Simulation summary

[r2SCAN] ScNi5 intermetallic (space group No. 65): min. optical phonon freq. at Γ (imag. as negative) = 149.2 cm^-1
[PET-OMat-S (machine-learned potential)] sodium zinc tin sulfide Na2ZnSnS4 (space group No. 121): G_Hill = 8.55 GPa, E_VRH = 23.79 GPa, C11 = 42.12 GPa, C12 = 38.02 GPa, C13 = 26.63 GPa, C33 = 62.24 GPa
[LAK] gallium aluminum nitride Ga2AlN3 (space group No. 119), +0.8% uniaxial strain parallel to [110]: cell volume per atom = 11.4 Å3/atom
[PBEsol] copper bismuth selenide CuBiSe2 (space group No. 160): calculated Eg = 0.00 eV
[SevenNet-l3i5 (machine-learned potential)] strontium aluminum fluoride SrAlF6 (space group No. 225): G_Hill = 13.72 GPa, E_VRH = 37.97 GPa, C11 = 119.1 GPa, C12 = 22.02 GPa, C44 = 3.67 GPa, ν (Hill average) = 0.384
[HSE06] TiPb (space group Cmcm): electronic DOS in a window of about ±0.2 eV centered on the Fermi energy = 0.355 states/eV per atom, average electron speed at the Fermi level = 3.262 10⁵ m/s
[PBEsol] NbAu2 intermetallic (space group No. 191), at a pressure of 12 GPa (remark: without LO-TO splitting): top zone-centre optical mode = 198 cm^-1
[r²SCAN+D3(BJ)] Rb3TaS2Se2 (space group No. 42): harmonic average of the effective mass of holes over crystal directions = 1.426 m₀